Computed values

Formula & Symmetry & System & lab value & Method & Remark & Surface energy [J/m2] \\
\hline
ScAgGe & P-62m & (10-10) surface, 15.7 Å film & - & rev-vdW-DF2 & doubtful: it includes the strain energy of another functional's geometry & 1.6 \\
MoGeSi & Pnma, #62 & (100) face, 9.3 Å thick film & - & MACE-MPA-0 (machine-learned potential) & - & 1.8 \\
NaCrSe₂ & R3̄m, #166 & (112̄0) face, 7.3 Å thick film & - & DFT (PBE) & doubtful: it includes the strain energy of another functional's geometry & 0.7 \\
WZ AlAs & - & (112̄0) face, 4.0 Å thick film & - & RPBE & doubtful: it includes the strain energy of another functional's geometry & 0.5 \\
In2AlSb3 & P3m1 & (11-20) surface, 4.5 Å film & - & DFT (PBEsol) & - & 0.4 \\
bcc Fe & Im3̄m, #229 & (110) face, 7.9 Å thick film & Fe (δ, Im-3m): mean surface energy = 2.22 J/m² (high temperature, printed temperature unit doubtful) & DFT (PBEsol) & - & 2.9 \\
ZrVSe₄ & Pc, #7 & (010) face, 6.3 Å thick film & - & DFT (PBEsol) & - & 0.7 \\
YNi₂Ge₂ & I4/mmm, #139 & (100) face, 8.1 Å thick film & - & MACE-MPA-0 (machine-learned potential) & - & 1.4 \\
rutile VO2 & P42/mnm & (100) surface, 4.6 Å film & - & DFT-LDA & doubtful: it includes the strain energy of another functional's geometry & 1.2 \\
NiAl & R3̄m, #166 & (101̄0) face, 4.7 Å thick film & - & DFT (PBEsol) & - & 1.7 \\
KBiS2 & R-3m & (10-10) surface, 6.0 Å film & - & DFT (r2SCAN) & - & 0.8 \\
AuCu₃OS & R3m, #160 & (112̄0) face, 13.1 Å thick film & - & DFT (PBE) & - & 0.4 \\
Pd & - & (111) face, 4.5 Å thick film & Pd (fcc, Fm-3m): mean surface energy = 2.1 J/m² & LDA (VWN) & doubtful: it includes the strain energy of another functional's geometry & 1.9 \\
VMoN2 & P-6m2 & (11-20) surface, 6.9 Å film & - & DFT (r2SCAN) & doubtful: it includes the strain energy of another functional's geometry & 2.7 \\
SrCu₂Sb₂ & P4/nmm, #129 & (100) face, 11.5 Å thick film & - & DFT (r2SCAN) & doubtful: it includes the strain energy of another functional's geometry & 0.6 \\
B1 ZnO & - & (110) face, 10.6 Å thick film & - & rigid-ion Morse (force field) & - & 1.9 \\
Mg₂Ti₃O₈ & C2/m, #12 & (100) face, 14.6 Å thick film & - & SevenNet-0 (machine-learned potential) & - & 0.7 \\
PbTe & Fm-3m & (110) surface, 4.5 Å film & - & PET-OMat-S (machine-learned potential) & - & 0.2 \\
GaPO4 & I-4 & (100) surface, 4.9 Å film & - & SCAN & doubtful: it includes the strain energy of another functional's geometry & 1.0 \\
rock salt MgS & - & (001) face, 12.9 Å thick film & - & WC & doubtful: it includes the strain energy of another functional's geometry & 0.5 \\
Al4P3As & R3m & (11-20) surface, 3.9 Å film & - & PET-MAD-S 1.6 (machine-learned potential) & - & 0.8 \\
AgSn₂ & Fm3̄m, #225 & (111) face, 3.9 Å thick film & - & PET-OMat-S (machine-learned potential) & - & 0.3 \\
TiCoSi & Pnma, #62 & (001) face, 10.4 Å thick film & - & DFT (PBE) & - & 2.7 \\
PbGe5 & C2/m & (001) surface, 9.8 Å film & - & r2SCAN+D3(BJ) & doubtful: it includes the strain energy of another functional's geometry & 1.1 \\